Relaxed structures from a DFT study of MoO2Cl2 adsorbed on Si-terminated tetragonal MoSi2(112) precovered with 4.0 N(CH3)2 per nm²

They can include metastable forms and reference structures, such as a clean host or a free molecule. Learned potentials proposed many of the starting structures, and made any amorphous part.

A slab (C10Cl2H30Mo25N5O2Si60), relaxed in rev-vdW-DF2 with the first 48 atoms held:
134
Lattice="12.8556 0 0 -3.222 9.6417 0 0 0 27.5" pbc="T T F"
Si 3.178 3.18 6
Si 9.606 3.18 6
Si -0.039 6.394 6
Si 6.389 6.394 6
Si 3.172 9.608 6
Si 9.6 9.608 6
Si 5.609 2.397 6.673
Si 12.036 2.397 6.673
Si 2.392 5.611 6.673
Si 8.82 5.611 6.673
Si -0.825 8.825 6.673
Si 5.603 8.825 6.673
Mo 1.581 1.583 7.321
Mo 8.009 1.583 7.321
Mo 4.793 4.797 7.321
Mo 11.22 4.797 7.321
Mo 1.576 8.011 7.321
Mo 8.004 8.011 7.321
Si 3.982 0.769 7.968
Si 10.41 0.769 7.968
Si 0.765 3.983 7.968
Si 7.193 3.983 7.968
Si 3.977 7.197 7.968
Si 10.404 7.197 7.968
Si 3.196 3.199 8.641
Si 9.624 3.199 8.641
Si -0.02 6.413 8.641
Si 6.407 6.413 8.641
Si 3.191 9.627 8.641
Si 9.619 9.627 8.641
Mo 5.597 2.385 9.289
Mo 12.024 2.385 9.289
Mo 2.38 5.599 9.289
Mo 8.808 5.599 9.289
Mo -0.836 8.813 9.289
Mo 5.591 8.813 9.289
Si 1.57 1.571 9.937
Si 7.997 1.571 9.937
Si 4.781 4.785 9.937
Si 11.209 4.785 9.937
Si 1.564 7.999 9.937
Si 7.992 7.999 9.937
Si 4 0.787 10.609
Si 10.428 0.787 10.609
Si 0.784 4.001 10.609
Si 7.212 4.001 10.609
Si 3.995 7.215 10.609
Si 10.423 7.215 10.609
Mo 3.205 3.184 11.269
Mo 9.629 3.194 11.26
Mo -0.02 6.423 11.269
Mo 6.395 6.412 11.256
Mo 3.161 9.62 11.266
Mo 9.629 9.627 11.277
Si 2.413 5.622 11.848
Si 5.644 2.378 11.899
Si 12.034 2.39 11.865
Si 8.8 5.617 11.854
Si -0.814 8.812 11.876
Si 5.592 8.846 11.917
Si 1.605 8.025 12.575
Si 1.588 1.6 12.668
Si 4.806 4.807 12.718
Si 11.202 4.776 12.7
Si 7.984 7.959 12.695
Si 7.998 1.569 12.832
Mo 0.806 3.997 13.128
Mo 10.387 7.205 13.082
Mo 10.462 0.792 13.173
Mo 7.231 4.027 13.154
Mo 3.973 7.233 13.161
Mo 4.072 0.796 13.25
Si 9.629 3.135 13.832
Si 3.183 3.212 13.816
Si 0.153 6.282 13.775
Si 6.392 6.354 13.842
Si 9.488 9.528 13.862
Si 3.264 9.546 14.011
Si -1.128 9.098 14.305
Si 2.482 5.631 14.441
Si -0.688 2.488 14.482
Si 9.113 5.481 14.491
Si 5.555 2.729 14.565
Si 6.06 8.629 14.653
O -0.733 7.401 14.802
O 3.389 0.109 15.152
Mo 1.411 8.058 15.235
H 1.658 2.571 16.071
N -0.406 2.196 16.179
N 9.446 5.519 16.204
N 2.279 6.084 16.18
N 5.419 2.88 16.29
H 4.244 6.82 16.308
H 9.672 7.619 16.282
H 7.176 4.013 16.41
H 0.434 5.043 16.424
H 6.774 6.378 16.353
N 6.177 8.419 16.402
Cl 3.078 9.383 16.399
H 10.508 1.522 16.5
H 3.65 1.756 16.528
H 9.308 3.437 16.534
H 1.227 0.956 16.706
C 0.938 2.029 16.695
C 11.499 1.433 16.95
C 3.531 6.268 16.929
C 9.925 6.725 16.872
H 11.767 0.356 16.968
H 8.753 0.718 16.965
C 9.665 4.347 17.035
C 1.341 5.286 16.996
H -1.838 6.708 17.021
C 4.382 2.302 17.129
C 6.485 3.474 17.07
C 6.588 7.192 17.067
H 3.958 5.286 17.199
H 10.743 4.216 17.251
H 1.842 4.352 17.285
C 5.842 9.408 17.414
Cl 0.381 8.179 17.47
H 7.048 2.703 17.634
H 7.52 7.363 17.633
H 1.009 2.396 17.735
H 3.872 3.098 17.708
H 4.81 1.583 17.849
H 6.074 4.19 17.808
H 3.329 6.845 17.845
H 5.826 6.856 17.794
H 1.062 5.846 17.896
H 9.454 6.818 17.868
H 11.459 1.797 17.994
H 9.131 4.444 18
H 5.007 9.047 18.041
H 6.699 9.582 18.088

A slab (C10Cl2H30Mo25N5O2Si60), relaxed in rev-vdW-DF2 with the first 48 atoms held:
134
Lattice="12.8556 0 0 -3.222 9.6417 0 0 0 27.5" pbc="T T F"
Si 3.178 3.18 6
Si 9.606 3.18 6
Si -0.039 6.394 6
Si 6.389 6.394 6
Si 3.172 9.608 6
Si 9.6 9.608 6
Si 5.609 2.397 6.673
Si 12.036 2.397 6.673
Si 2.392 5.611 6.673
Si 8.82 5.611 6.673
Si -0.825 8.825 6.673
Si 5.603 8.825 6.673
Mo 1.581 1.583 7.321
Mo 8.009 1.583 7.321
Mo 4.793 4.797 7.321
Mo 11.22 4.797 7.321
Mo 1.576 8.011 7.321
Mo 8.004 8.011 7.321
Si 3.982 0.769 7.968
Si 10.41 0.769 7.968
Si 0.765 3.983 7.968
Si 7.193 3.983 7.968
Si 3.977 7.197 7.968
Si 10.404 7.197 7.968
Si 3.196 3.199 8.641
Si 9.624 3.199 8.641
Si -0.02 6.413 8.641
Si 6.407 6.413 8.641
Si 3.191 9.627 8.641
Si 9.619 9.627 8.641
Mo 5.597 2.385 9.289
Mo 12.024 2.385 9.289
Mo 2.38 5.599 9.289
Mo 8.808 5.599 9.289
Mo -0.836 8.813 9.289
Mo 5.591 8.813 9.289
Si 1.57 1.571 9.937
Si 7.997 1.571 9.937
Si 4.781 4.785 9.937
Si 11.209 4.785 9.937
Si 1.564 7.999 9.937
Si 7.992 7.999 9.937
Si 4 0.787 10.609
Si 10.428 0.787 10.609
Si 0.784 4.001 10.609
Si 7.212 4.001 10.609
Si 3.995 7.215 10.609
Si 10.423 7.215 10.609
Mo 3.184 9.611 11.234
Mo 3.199 3.185 11.256
Mo 9.619 3.173 11.267
Mo -0.016 6.422 11.254
Mo 6.384 6.396 11.313
Mo 9.611 9.629 11.277
Si 5.56 2.407 11.845
Si 2.388 5.626 11.846
Si 12.038 2.397 11.855
Si 8.833 5.622 11.893
Si -0.805 8.816 11.884
Si 5.545 8.841 11.869
Si 8.156 1.528 12.615
Si 4.781 4.792 12.569
Si 1.602 8.064 12.627
Si 1.584 1.547 12.679
Si 8.046 8.013 12.695
Si 11.218 4.802 12.766
Mo 0.756 4.022 13.089
Mo 4.037 0.764 13.233
Mo 10.488 0.79 13.241
Mo 7.269 4.051 13.188
Mo 3.979 7.196 13.243
Mo 10.435 7.223 13.152
Si 9.703 3.185 13.813
Si 2.961 3.334 13.757
Si -0.018 6.387 13.804
Si 6.455 6.284 13.935
Si -3.15 9.578 13.853
Si 6.295 1.738 13.993
Si 5.9 8.529 14.27
Si 2.366 5.61 14.414
Si -0.532 2.306 14.476
Si 9.133 5.538 14.573
Si -0.567 8.656 14.57
Si 2.867 9.101 14.663
O 3.868 2.522 14.868
O 6.354 3.171 14.967
Mo 4.834 4.51 15.06
N 6.64 9.62 15.469
H 8.32 1.403 15.699
H 8.217 8.232 15.76
N -0.547 2.405 16.236
C 9.148 0.975 16.274
H 8.126 3.511 16.328
H 11.284 4.254 16.253
N 9.093 5.382 16.309
H -0.744 6.326 16.307
N -0.531 8.427 16.306
C 7.648 8.974 16.332
N 2.906 9.299 16.407
H 0.704 0.736 16.517
H 5.129 1.526 16.539
H 9.863 1.763 16.549
Cl 2.816 4.985 16.595
H 11.544 0.101 16.73
Cl 5.884 5.979 16.664
H 9.947 7.272 16.706
H 3.782 7.416 16.732
H 3.082 0.812 16.753
C -0.815 3.707 16.833
H 0.101 4.323 16.896
C -0.299 7.127 16.912
C 0.486 1.707 16.982
H 1.429 2.287 17.021
C 8.573 4.227 17.024
H 0.783 6.922 17.023
C 5.868 0.927 17.082
H 8.758 0.511 17.195
H 6.786 1.529 17.198
C 9.474 6.433 17.234
H 7.141 8.465 17.168
C 3.463 8.295 17.296
C -0.248 9.486 17.257
H 9.379 3.732 17.597
H 7.79 4.533 17.738
H 8.588 6.799 17.786
H 0.68 9.263 17.802
H 11.657 3.57 17.863
H -0.754 7.086 17.916
H 4.34 8.677 17.851
H 0.155 1.53 18.024
H 10.184 6.039 17.984
H 2.718 7.972 18.049
H -1.055 9.56 18.012
H 5.476 0.744 18.096

A slab (C10Cl2H30Mo25N5O2Si60), relaxed in rev-vdW-DF2 with the first 48 atoms held:
134
Lattice="12.8556 0 0 -3.222 9.6417 0 0 0 27.5" pbc="T T F"
Si 3.178 3.18 6
Si 9.606 3.18 6
Si -0.039 6.394 6
Si 6.389 6.394 6
Si 3.172 9.608 6
Si 9.6 9.608 6
Si 5.609 2.397 6.673
Si 12.036 2.397 6.673
Si 2.392 5.611 6.673
Si 8.82 5.611 6.673
Si -0.825 8.825 6.673
Si 5.603 8.825 6.673
Mo 1.581 1.583 7.321
Mo 8.009 1.583 7.321
Mo 4.793 4.797 7.321
Mo 11.22 4.797 7.321
Mo 1.576 8.011 7.321
Mo 8.004 8.011 7.321
Si 3.982 0.769 7.968
Si 10.41 0.769 7.968
Si 0.765 3.983 7.968
Si 7.193 3.983 7.968
Si 3.977 7.197 7.968
Si 10.404 7.197 7.968
Si 3.196 3.199 8.641
Si 9.624 3.199 8.641
Si -0.02 6.413 8.641
Si 6.407 6.413 8.641
Si 3.191 9.627 8.641
Si 9.619 9.627 8.641
Mo 5.597 2.385 9.289
Mo 12.024 2.385 9.289
Mo 2.38 5.599 9.289
Mo 8.808 5.599 9.289
Mo -0.836 8.813 9.289
Mo 5.591 8.813 9.289
Si 1.57 1.571 9.937
Si 7.997 1.571 9.937
Si 4.781 4.785 9.937
Si 11.209 4.785 9.937
Si 1.564 7.999 9.937
Si 7.992 7.999 9.937
Si 4 0.787 10.609
Si 10.428 0.787 10.609
Si 0.784 4.001 10.609
Si 7.212 4.001 10.609
Si 3.995 7.215 10.609
Si 10.423 7.215 10.609
Mo 3.208 3.185 11.272
Mo 9.621 3.207 11.268
Mo -0.02 6.423 11.264
Mo 6.393 6.409 11.256
Mo 3.161 9.619 11.271
Mo 9.635 9.629 11.28
Si 2.404 5.617 11.841
Si 5.64 2.373 11.918
Si 12.042 2.399 11.869
Si 8.804 5.607 11.854
Si -0.814 8.817 11.875
Si 5.588 8.85 11.876
Si 1.608 8.021 12.579
Si 1.585 1.605 12.69
Si 4.808 4.804 12.697
Si 11.195 4.787 12.708
Si 7.979 7.977 12.707
Si 8.001 1.567 12.819
Mo 10.446 0.795 13.111
Mo 0.801 3.996 13.126
Mo 10.382 7.211 13.089
Mo 4.069 0.776 13.25
Mo 7.221 4.033 13.192
Mo 3.98 7.236 13.165
Si 3.185 3.201 13.824
Si 0.152 6.281 13.764
Si 6.355 6.387 13.844
Si 9.573 3.183 13.856
Si 9.495 9.607 13.868
Si 3.26 9.547 14.012
Si -1.121 9.089 14.303
Si 2.485 5.612 14.413
Si 11.927 2.63 14.506
Si 8.799 5.803 14.489
Si 5.961 8.742 14.515
Si 5.53 2.698 14.627
O -0.729 7.389 14.794
O 3.397 0.086 15.162
Mo 1.43 8.02 15.25
H 9.517 1.314 16.132
H 1.031 1.514 16.243
N -0.781 2.597 16.248
N 8.888 5.931 16.22
N 2.26 5.988 16.157
H 10.222 7.562 16.234
N 6.24 8.853 16.224
H 3.151 2.365 16.263
H 4.261 6.577 16.337
N 5.254 2.583 16.351
H 0.314 5.165 16.351
H 10.621 4.077 16.529
H 7.26 4.673 16.537
Cl 3.16 9.182 16.478
H 6.253 6.808 16.7
C 9.53 0.505 16.875
C 0.194 1.754 16.917
H 7.302 2.556 16.858
C 1.271 5.173 16.887
C 3.499 6.077 16.941
C 9.807 6.817 16.92
C 3.978 2.279 16.982
H 1.639 4.137 16.963
C 11.24 3.39 17.125
C 8.116 5.076 17.093
H 3.856 5.068 17.209
C 6.265 7.785 17.195
H -0.239 0.794 17.267
C 6.319 2.554 17.342
H 3.966 1.256 17.395
H 10.658 6.277 17.373
H 10.461 0.584 17.465
H 8.703 4.227 17.486
Cl 0.367 8.059 17.461
H 8.677 0.64 17.568
H 9.278 7.349 17.731
H 0.612 2.272 17.799
H 10.57 2.77 17.752
H 3.79 2.992 17.809
H -1.001 4.001 17.814
H 7.189 7.852 17.797
H 1.114 5.594 17.888
H 3.32 6.662 17.856
H 5.408 7.853 17.893
H 6.239 1.639 17.951
H 6.243 3.419 18.029
H 7.74 5.642 17.963

A slab (C10Cl2H30Mo25N5O2Si60, net moment 1.4 μB), relaxed in rev-vdW-DF2 with the first 48 atoms held:
134
Lattice="12.8556 0 0 -3.222 9.6417 0 0 0 27.5" pbc="T T F"
Si 3.178 3.18 6
Si 9.606 3.18 6
Si -0.039 6.394 6
Si 6.389 6.394 6
Si 3.172 9.608 6
Si 9.6 9.608 6
Si 5.609 2.397 6.673
Si 12.036 2.397 6.673
Si 2.392 5.611 6.673
Si 8.82 5.611 6.673
Si -0.825 8.825 6.673
Si 5.603 8.825 6.673
Mo 1.581 1.583 7.321
Mo 8.009 1.583 7.321
Mo 4.793 4.797 7.321
Mo 11.22 4.797 7.321
Mo 1.576 8.011 7.321
Mo 8.004 8.011 7.321
Si 3.982 0.769 7.968
Si 10.41 0.769 7.968
Si 0.765 3.983 7.968
Si 7.193 3.983 7.968
Si 3.977 7.197 7.968
Si 10.404 7.197 7.968
Si 3.196 3.199 8.641
Si 9.624 3.199 8.641
Si -0.02 6.413 8.641
Si 6.407 6.413 8.641
Si 3.191 9.627 8.641
Si 9.619 9.627 8.641
Mo 5.597 2.385 9.289
Mo 12.024 2.385 9.289
Mo 2.38 5.599 9.289
Mo 8.808 5.599 9.289
Mo -0.836 8.813 9.289
Mo 5.591 8.813 9.289
Si 1.57 1.571 9.937
Si 7.997 1.571 9.937
Si 4.781 4.785 9.937
Si 11.209 4.785 9.937
Si 1.564 7.999 9.937
Si 7.992 7.999 9.937
Si 4 0.787 10.609
Si 10.428 0.787 10.609
Si 0.784 4.001 10.609
Si 7.212 4.001 10.609
Si 3.995 7.215 10.609
Si 10.423 7.215 10.609
Mo 3.186 3.19 11.245
Mo -0.018 6.412 11.248
Mo 6.404 6.428 11.275
Mo 3.196 9.62 11.264
Mo 9.593 9.627 11.269
Mo 9.645 3.188 11.36
Si 5.609 2.395 11.864
Si 12.021 2.41 11.945
Si 2.415 5.619 11.864
Si 8.835 5.598 11.887
Si -0.811 8.828 11.874
Si 5.589 8.83 11.873
Si 1.638 1.543 12.624
Si 8.003 8.025 12.59
Si 7.981 1.574 12.661
Si -1.594 4.805 12.681
Si 4.762 4.778 12.783
Si 1.581 8.004 12.756
Mo 4.016 0.797 13.127
Mo 0.842 4.03 13.125
Mo 7.186 4.023 13.101
Mo -2.416 7.236 13.109
Mo 10.432 0.767 13.229
Mo 3.997 7.213 13.174
Si 3.166 3.142 13.831
Si -0.038 6.375 13.808
Si 3.186 9.624 13.843
Si 6.378 6.371 13.866
Si 9.631 9.48 13.875
Si 9.316 3.402 14.129
Si 8.754 5.953 14.416
Si 0.039 2.192 14.506
Si 5.577 2.528 14.492
Si 2.401 5.677 14.521
Si -0.541 8.742 14.533
Si 5.741 8.697 14.454
O 9.944 2.086 14.899
N 9.412 4.68 15.671
H -1.449 5.38 15.677
Mo 11.046 0.582 15.845
O -0.386 1.972 16.07
H 5.457 4.831 16.051
H 7.967 1.165 16.181
N 5.474 2.722 16.229
H 7.551 3.792 16.18
H 2.503 1.342 16.254
H 0.807 4.046 16.324
N 2.195 5.632 16.252
N -0.545 8.877 16.268
N 5.895 9.015 16.259
C 10.691 4.923 16.368
H 3.387 7.319 16.468
H 5.122 0.705 16.747
H 11.09 3.965 16.734
C 8.446 4.173 16.683
H -0.173 6.858 16.707
H 6.644 7.078 16.743
Cl 8.977 8.32 16.694
H 3.846 9.343 16.68
C 8.026 0.237 16.763
C 5.234 4.043 16.788
C 2.286 0.484 16.912
C 1.437 4.64 16.994
H 4.175 4.145 17.082
C 2.844 6.605 17.1
H 1.215 0.497 17.164
C 5.282 1.683 17.223
H 10.517 5.601 17.217
C -0.522 7.772 17.203
C 6.054 7.881 17.2
H 8.919 3.36 17.255
H 8.181 4.996 17.367
H 2.1 3.942 17.544
H 5.072 7.492 17.481
H 5.855 4.216 17.687
H 0.787 5.127 17.744
H 2.109 7.163 17.708
H -1.515 7.591 17.654
H 8.22 0.487 17.814
H 2.853 0.607 17.849
H 4.4 1.913 17.843
H 3.555 6.127 17.802
H 6.149 1.621 17.908
H 0.176 8.002 18.031
Cl 10.542 1.395 18.081
H 6.573 8.236 18.102

A slab (C10Cl2H30Mo25N5O2Si60, net moment 0.3 μB), relaxed in rev-vdW-DF2 with the first 48 atoms held:
134
Lattice="12.8556 0 0 -3.222 9.6417 0 0 0 27.5" pbc="T T F"
Si 3.178 3.18 6
Si 9.606 3.18 6
Si -0.039 6.394 6
Si 6.389 6.394 6
Si 3.172 9.608 6
Si 9.6 9.608 6
Si 5.609 2.397 6.673
Si 12.036 2.397 6.673
Si 2.392 5.611 6.673
Si 8.82 5.611 6.673
Si -0.825 8.825 6.673
Si 5.603 8.825 6.673
Mo 1.581 1.583 7.321
Mo 8.009 1.583 7.321
Mo 4.793 4.797 7.321
Mo 11.22 4.797 7.321
Mo 1.576 8.011 7.321
Mo 8.004 8.011 7.321
Si 3.982 0.769 7.968
Si 10.41 0.769 7.968
Si 0.765 3.983 7.968
Si 7.193 3.983 7.968
Si 3.977 7.197 7.968
Si 10.404 7.197 7.968
Si 3.196 3.199 8.641
Si 9.624 3.199 8.641
Si -0.02 6.413 8.641
Si 6.407 6.413 8.641
Si 3.191 9.627 8.641
Si 9.619 9.627 8.641
Mo 5.597 2.385 9.289
Mo 12.024 2.385 9.289
Mo 2.38 5.599 9.289
Mo 8.808 5.599 9.289
Mo -0.836 8.813 9.289
Mo 5.591 8.813 9.289
Si 1.57 1.571 9.937
Si 7.997 1.571 9.937
Si 4.781 4.785 9.937
Si 11.209 4.785 9.937
Si 1.564 7.999 9.937
Si 7.992 7.999 9.937
Si 4 0.787 10.609
Si 10.428 0.787 10.609
Si 0.784 4.001 10.609
Si 7.212 4.001 10.609
Si 3.995 7.215 10.609
Si 10.423 7.215 10.609
Mo 3.198 3.198 11.25
Mo 9.624 3.193 11.248
Mo 6.4 6.413 11.237
Mo 3.191 9.624 11.249
Mo -0.02 6.413 11.257
Mo 9.616 9.628 11.263
Si 5.617 8.832 11.841
Si 5.621 2.393 11.867
Si 12.035 2.411 11.872
Si 2.389 5.618 11.863
Si 8.835 5.617 11.866
Si -0.822 8.832 11.879
Si 4.785 4.791 12.73
Si 1.575 8.003 12.75
Si 1.587 1.574 12.761
Si 7.986 1.589 12.754
Si 11.208 4.782 12.799
Si 8.004 8.006 12.755
Mo 4.018 0.795 13.136
Mo 0.806 4.013 13.144
Mo 7.222 4.028 13.12
Mo 4.005 7.219 13.145
Mo 10.421 7.216 13.136
Mo 10.44 0.805 13.153
Si 3.181 3.143 13.828
Si 9.571 3.17 13.836
Si -0.044 6.367 13.835
Si 6.362 6.386 13.808
Si 9.628 9.588 13.848
Si 3.128 9.602 13.854
Si 5.603 8.902 14.293
Si -0.681 2.397 14.489
Si 5.62 2.571 14.468
Si 2.542 5.564 14.488
Si 8.766 5.76 14.497
Si -0.647 8.744 14.511
N 5.78 2.387 16.193
N 11.945 2.438 16.221
H 7.828 2.912 16.21
N 2.665 5.464 16.213
N 8.585 5.918 16.217
H -0.696 4.54 16.296
H 3.85 7.201 16.346
N -0.653 8.772 16.26
H 11.477 0.386 16.438
H 1.444 0.92 16.369
H 1.569 3.669 16.408
H 6.692 4.981 16.369
H 10.363 7.032 16.373
H 3.816 1.714 16.494
H 0.615 7.095 16.476
H 7.485 1.236 16.717
C 7.117 2.282 16.763
C -1.187 3.726 16.849
C 11.267 1.353 16.915
H 10.167 1.493 16.912
C 4.81 1.61 16.945
H 10.578 3.933 16.864
C 1.811 0.11 17.018
H 5.075 0.533 16.958
C 2.138 4.38 17.024
C 7.383 5.59 16.969
C 3.478 6.388 16.985
C 9.513 6.718 16.995
C 0.061 7.819 17.093
H 6.861 6.516 17.276
H 4.35 5.867 17.429
H 9.011 7.625 17.386
H 2.963 3.836 17.521
O 5.627 8.813 17.459
H -2.289 9.289 17.509
H 0.793 8.334 17.745
H 2.431 0.56 17.813
H 7.109 2.598 17.821
H 1.471 4.771 17.815
H 2.89 6.83 17.809
H -0.631 7.257 17.751
H -0.824 3.734 17.893
H 7.637 5.025 17.884
H 9.893 6.149 17.866
H 11.601 1.31 17.967
H 4.771 1.96 17.993
Mo 5.081 9.001 19.071
O 3.382 9.082 19.118
Cl 9.186 1.249 19.989
Cl 5.819 7.234 20.303

A slab (C10Cl2H30Mo25N5O2Si60), relaxed in rev-vdW-DF2 with the first 48 atoms held:
134
Lattice="12.8556 0 0 -3.222 9.6417 0 0 0 27.5" pbc="T T F"
Si 3.178 3.18 6
Si 9.606 3.18 6
Si -0.039 6.394 6
Si 6.389 6.394 6
Si 3.172 9.608 6
Si 9.6 9.608 6
Si 5.609 2.397 6.673
Si 12.036 2.397 6.673
Si 2.392 5.611 6.673
Si 8.82 5.611 6.673
Si -0.825 8.825 6.673
Si 5.603 8.825 6.673
Mo 1.581 1.583 7.321
Mo 8.009 1.583 7.321
Mo 4.793 4.797 7.321
Mo 11.22 4.797 7.321
Mo 1.576 8.011 7.321
Mo 8.004 8.011 7.321
Si 3.982 0.769 7.968
Si 10.41 0.769 7.968
Si 0.765 3.983 7.968
Si 7.193 3.983 7.968
Si 3.977 7.197 7.968
Si 10.404 7.197 7.968
Si 3.196 3.199 8.641
Si 9.624 3.199 8.641
Si -0.02 6.413 8.641
Si 6.407 6.413 8.641
Si 3.191 9.627 8.641
Si 9.619 9.627 8.641
Mo 5.597 2.385 9.289
Mo 12.024 2.385 9.289
Mo 2.38 5.599 9.289
Mo 8.808 5.599 9.289
Mo -0.836 8.813 9.289
Mo 5.591 8.813 9.289
Si 1.57 1.571 9.937
Si 7.997 1.571 9.937
Si 4.781 4.785 9.937
Si 11.209 4.785 9.937
Si 1.564 7.999 9.937
Si 7.992 7.999 9.937
Si 4 0.787 10.609
Si 10.428 0.787 10.609
Si 0.784 4.001 10.609
Si 7.212 4.001 10.609
Si 3.995 7.215 10.609
Si 10.423 7.215 10.609
Mo 3.176 3.191 11.208
Mo 9.607 3.213 11.252
Mo -0.018 6.411 11.261
Mo 6.395 6.386 11.276
Mo 3.2 9.62 11.263
Mo 9.619 9.626 11.263
Si 2.383 5.616 11.823
Si 5.583 2.395 11.942
Si 12.045 2.399 11.863
Si 8.814 5.639 11.875
Si -0.804 8.823 11.892
Si 5.628 8.814 11.897
Si 4.756 4.751 12.563
Si 1.583 1.582 12.703
Si 8.005 1.612 12.671
Si 11.203 4.793 12.74
Si 1.575 8.01 12.79
Si 8.01 8.022 12.813
Mo 4.041 0.786 13.142
Mo 10.452 0.828 13.136
Mo 0.78 4.012 13.126
Mo 10.431 7.227 13.119
Mo 7.177 4.04 13.238
Mo 4.023 7.175 13.167
Si 9.566 3.149 13.813
Si -0.11 6.414 13.842
Si 6.402 6.466 13.843
Si 3.179 9.604 13.842
Si 9.584 9.611 13.847
Si 3.037 3.186 13.929
Si 2.354 5.641 14.324
Si -0.807 2.544 14.515
Si 9.063 5.589 14.488
Si -0.907 9.156 14.526
Si 5.518 9.166 14.518
O 6.081 3.314 14.868
Mo 4.712 4.951 15.091
Si 4.999 2.007 15.216
O 3.65 3.099 15.56
H 7.831 8.767 16.045
N 9.24 5.478 16.198
N 5.723 8.847 16.211
N -0.845 2.614 16.252
H 0.625 4.114 16.287
H 10.376 7.232 16.279
H 1.131 8.323 16.32
N -0.826 9.095 16.269
H 8.228 3.654 16.401
Cl 2.663 5.815 16.502
H 0.849 0.818 16.606
H 10.363 1.331 16.552
H 7.513 1.529 16.587
H 7.07 7.267 16.656
C 7.023 8.371 16.677
H 3.672 8.747 16.719
N 5.404 1.507 16.831
H -0.103 7.189 16.934
C 0.188 8.258 16.887
C 0.057 3.489 16.986
C 8.829 4.346 16.999
C 9.995 6.452 16.951
C 1.37 0.007 17.134
C 11.2 1.77 17.112
C 4.65 8.422 17.099
H 4.648 7.332 17.218
Cl 5.669 5.054 17.294
C 6.748 1.7 17.359
H 9.718 3.822 17.383
H 3.402 1.622 17.49
H -1.996 5.973 17.451
H -2.608 8.914 17.465
H 11.794 0.955 17.56
H 0.782 2.916 17.595
H -0.512 4.146 17.67
H 9.371 6.915 17.739
H 7.192 8.699 17.719
H 6.864 2.721 17.759
C 4.418 1.672 17.894
H 10.789 2.359 17.95
H 8.217 4.671 17.855
H 0.391 8.601 17.914
H 1.826 0.433 18.044
H 4.807 8.863 18.099
H 6.929 0.993 18.183
H 4.536 2.65 18.4
H 4.543 0.877 18.652

A slab (C10Cl2H30Mo25N5O2Si60, net moment 0.3 μB), relaxed in rev-vdW-DF2 with the first 48 atoms held:
134
Lattice="12.8556 0 0 -3.222 9.6417 0 0 0 30" pbc="T T F"
Si 3.178 3.18 6
Si 9.606 3.18 6
Si -0.039 6.394 6
Si 6.389 6.394 6
Si 3.172 9.608 6
Si 9.6 9.608 6
Si 5.609 2.397 6.673
Si 12.036 2.397 6.673
Si 2.392 5.611 6.673
Si 8.82 5.611 6.673
Si -0.825 8.825 6.673
Si 5.603 8.825 6.673
Mo 1.581 1.583 7.321
Mo 8.009 1.583 7.321
Mo 4.793 4.797 7.321
Mo 11.22 4.797 7.321
Mo 1.576 8.011 7.321
Mo 8.004 8.011 7.321
Si 3.982 0.769 7.968
Si 10.41 0.769 7.968
Si 0.765 3.983 7.968
Si 7.193 3.983 7.968
Si 3.977 7.197 7.968
Si 10.404 7.197 7.968
Si 3.196 3.199 8.641
Si 9.624 3.199 8.641
Si -0.02 6.413 8.641
Si 6.407 6.413 8.641
Si 3.191 9.627 8.641
Si 9.619 9.627 8.641
Mo 5.597 2.385 9.289
Mo 12.024 2.385 9.289
Mo 2.38 5.599 9.289
Mo 8.808 5.599 9.289
Mo -0.836 8.813 9.289
Mo 5.591 8.813 9.289
Si 1.57 1.571 9.937
Si 7.997 1.571 9.937
Si 4.781 4.785 9.937
Si 11.209 4.785 9.937
Si 1.564 7.999 9.937
Si 7.992 7.999 9.937
Si 4 0.787 10.609
Si 10.428 0.787 10.609
Si 0.784 4.001 10.609
Si 7.212 4.001 10.609
Si 3.995 7.215 10.609
Si 10.423 7.215 10.609
Mo 9.624 3.193 11.246
Mo 6.401 6.413 11.239
Mo 3.191 9.624 11.247
Mo 3.198 3.198 11.252
Mo -0.02 6.413 11.257
Mo 9.615 9.629 11.264
Si 5.614 8.833 11.84
Si 5.621 2.393 11.866
Si 12.037 2.408 11.872
Si 2.391 5.616 11.863
Si 8.833 5.619 11.862
Si -0.822 8.833 11.877
Si 4.786 4.793 12.729
Si 1.587 1.576 12.768
Si 7.986 1.585 12.754
Si 11.211 4.782 12.793
Si 1.575 8.003 12.752
Si 8.004 8.002 12.758
Mo 4.017 0.792 13.132
Mo 0.805 4.014 13.146
Mo 7.224 4.025 13.121
Mo 4.004 7.22 13.142
Mo 10.422 7.216 13.135
Mo 10.44 0.805 13.156
Si 3.185 3.148 13.832
Si 9.575 3.17 13.829
Si -0.045 6.374 13.836
Si 6.366 6.376 13.813
Si 3.132 9.598 13.85
Si 9.624 9.592 13.85
Si 5.63 8.872 14.292
Si -0.714 2.429 14.496
Si 5.624 2.552 14.468
Si 2.517 5.589 14.487
Si 8.807 5.719 14.485
Si -0.659 8.756 14.508
N 5.785 2.352 16.193
N 11.914 2.497 16.228
H 7.877 2.655 16.156
N 2.64 5.528 16.215
N 8.618 5.87 16.201
H 1.418 0.934 16.349
H -0.694 4.597 16.269
H 6.826 4.753 16.339
H 3.813 7.277 16.319
N -0.68 8.784 16.258
H 1.554 3.73 16.443
H 10.29 7.136 16.364
H 11.435 0.454 16.492
H 3.771 1.858 16.526
H 0.583 7.107 16.489
H 7.369 1.039 16.727
C 7.115 2.12 16.742
C -1.188 3.798 16.842
C 11.225 1.433 16.943
H 10.125 1.576 16.925
H 10.581 4.023 16.87
C 7.451 5.423 16.945
C 1.782 0.129 17.006
H 4.927 0.573 16.979
C 4.76 1.671 16.963
C 2.123 4.453 17.045
C 3.471 6.456 16.963
C 9.444 6.782 16.971
C 0.014 7.825 17.098
H 6.837 6.29 17.248
H 8.855 7.663 17.297
H 4.362 5.942 17.374
H 2.953 3.922 17.548
O 5.845 8.628 17.498
H -2.32 9.314 17.498
H -0.692 7.259 17.738
H 2.401 0.586 17.8
H 7.165 2.465 17.79
H 1.458 4.852 17.834
H 2.907 6.886 17.812
H 0.73 8.337 17.771
H -0.807 3.814 17.879
H 7.755 4.887 17.863
H 9.832 6.285 17.881
H 11.547 1.414 17.999
H 4.765 2.032 18.007
Mo 5.682 8.707 19.2
Cl 3.622 9.512 19.752
O 10.126 0.045 19.858
Cl 5.795 6.613 20.096
